First-principles data

NiWP2 (P63/mmc) | r2SCAN+rVV10 | density of states within about 0.2 eV of the Fermi level: 0.249 states/eV per atom
Ni2CoV2Si4 (100) surface (I4mm), 7.5 Å thin film | PBEsol | density of states within about 0.2 eV of the Fermi level: 0.663 states/eV per atom | spin polarisation near the Fermi level: 6.93 % | largest spin moment on one atom: 1.583 μB
CuInGa3 (P21/m), (100) surface, 11.9 Å film | MS1 | density of states within about 0.2 eV of the Fermi level: 0.314 states/eV per atom
InCo2Nb2 (101) surface (P4/mbm), 4.2 Å thin film | BLYP | density of states within about 0.2 eV of the Fermi level: 0.983 states/eV per atom
Ca4Se3 (R-3m), (10-11) surface, 10.6 Å film | MGGAC (remark: doubtful) | density of states within about 0.2 eV of the Fermi level: 0.209 states/eV per atom
Cu6InSn (P-6m2), (11-20) surface, 8.1 Å film | HSE06 (remark: doubtful) | density of states within about 0.2 eV of the Fermi level: 0.241 states/eV per atom
ordered YIn0.2Al0.8 (110) surface (P4/mmm), 7.6 Å thin film | HSE06 | density of states within about 0.2 eV of the Fermi level: 0.706 states/eV per atom
Sc2TaNbGe2 (P-4m2), (001) surface, 14.7 Å film | v2-sregTM | density of states within about 0.2 eV of the Fermi level: 0.866 states/eV per atom
Ir2Cr (Cmcm) | SCAN+rVV10 | density of states within about 0.2 eV of the Fermi level: 0.664 states/eV per atom
MgSrBa2 (110) surface (P4mm), 15.0 Å thin film | PBEsol | density of states within about 0.2 eV of the Fermi level: 1.449 states/eV per atom
Zn3Au2Nb (P4/mmm) | HISS | density of states within about 0.2 eV of the Fermi level: 0.337 states/eV per atom
Pt2Y7Se2 (010) surface (Imm2), 7.5 Å thin film | r2SCAN+SOC | density of states within about 0.2 eV of the Fermi level: 1.113 states/eV per atom
CoVSrP2 (I-4m2) | PBEsol | density of states within about 0.2 eV of the Fermi level: 0.845 states/eV per atom | spin polarisation near the Fermi level: 25.24 % | shear modulus (Hill average): 33.84 GPa | Young's modulus (Hill average): 89.59 GPa | elastic constant C11: 126.0 GPa | elastic constant C12: 92.79 GPa
Ti2SnN (P63/mmc), (11-20) surface, 4.7 Å film | LDA | density of states within about 0.2 eV of the Fermi level: 0.800 states/eV per atom
ZnPdNbTi (P4mm) | HSE06 | density of states within about 0.2 eV of the Fermi level: 0.551 states/eV per atom | mean Fermi velocity: 3.023 10⁵ m/s
Hf3Ti3Ge2Si (P-62m), (10-10) surface, 6.0 Å film | optB86b-vdW | density of states within about 0.2 eV of the Fermi level: 1.382 states/eV per atom